Task: estimate the rev-vdW-DF2 result for the reaction MoHCp2* → MoCp2* + H* on Si-terminated Mo5Si3(110).
Answer: breaking Mo-H bond distance at the TS 2.32 Å, abs(ν_imag) at the TS, rigid slab 975 1/cm, net atomic Bader charges summed over the adsorbate in the transition state -0.32 e and ZPVE correction to the forward barrier height -0.11 eV